First-principles data

Cs2MgS3 [P-1] was studied in DFT (PBEsol), where its V/N equals 32 A^3/atom.

Within r²SCANh, Al$_8$Cd$_7$Cu$_8$PdS$_{24}$ [P1, No. 1] is found to have a computed band gap of 0.6 eV.

The point defect He$_{i}$ in H$_{12}$La$_3$Pd$_4$ [Im$\bar{3}$m, No. 229] was studied in DFT (r2SCAN), where its interstitial helium binding energy equals -0.16 eV, its V(host + one He atom) − V(host) equals 1.0 Å3 and its difference in total cell magnetic moment (with minus without one interstitial He atom) equals 0.00 μ_B.

Within DFT (r2SCAN), CuGeP$_{14}$(021) [P$\bar{1}$, No. 2] (remark: perhaps lowered by a distortion) is found to have a specific surface energy of 0.2 J m⁻².

LiMgO$_{16}$Sn$_2$Ta$_3$W [P$\bar{4}$2$_1$m, No. 113] was studied in hybrid DFT (HSE06), where its computed band gap equals 4.1 eV.

In$_{12}$Sn$_5$Te$_{12}$ [I$\bar{4}$3m, No. 217] was studied in r²SCAN+rVV10, where its crystallographic density D$_x$ equals 5.57 g/cm^3, its energy relative to the most stable decomposition products equals 28 meV atom⁻¹ and its cohesive energy per atom equals 3.06 eV atom⁻¹.

Within DFT (r2SCAN), As$_7$Li$_2$Te$_{12}$(001) [Cm, No. 8] is found to have a specific surface energy of 0.1 J m⁻².

AlHf$_2$Si$_3$ [Amm2, No. 38] was studied in DFT (r2SCAN), where its shear modulus G equals 98 GPa and its E-modulus equals 236 GPa.

MgSe$_2$Zn(120) [Pna2$_1$, No. 33] was studied in r²SCAN+rVV10, where its specific surface energy equals 0.5 J m⁻².

Cd$_{15}$Ga$_{16}$N$_{16}$O$_{16}$Pb [P1, No. 1] was studied in hybrid DFT (HSE06), where its net magnetization equals 0.0 μB/atom.

Within DFT (r2SCAN), GaPdSn(110) [F$\bar{4}$3m, No. 216] is found to have a specific surface energy of 0.8 J m⁻².

Within hybrid DFT (HSE06), HfKN$_5$OSr$_2$Ti$_2$ [P4/nmm, No. 129] is found to have a computed direct gap E$_g$^dir of 2.02 eV.

Within r²SCAN+rVV10, CdGaPS [R3m] is found to have a crystallographic density D$_x$ of 4.57 g/cm^3, an energy relative to the most stable decomposition products of 36 meV atom⁻¹ and a cohesive energy per atom of 3.36 eV atom⁻¹.

Ca3Al2Ge3O12 [Ia-3d] was studied in DFT (PBEsol), where its crystallographic density D$_x$ equals 4.37 g/cm^3 and its energy relative to the most stable decomposition products equals -46 meV atom⁻¹. Measurements on Ca3Al2Ge3O12 (Ia-3d) find a density of 4.37 g/cm³ (garnet, powder, buoyancy in n-octane).

Within DFT (r2SCAN), wolframite-type ferrous tungstate is found to have a computed band gap of 0.4 eV.

O$_{29}$Rb$_{16}$W$_7$ [P1, No. 1] was studied in DFT (r2SCAN), where its computed band gap equals 1.9 eV.